Simulation summary

Q: What does r2SCAN+U give for Li$_{3}$CoF$_{6}$ (Pna2$_{1}$) (remark: the magnetic order is undecided)?
A: The net magnetic moment μ is 0.00 μB/atom.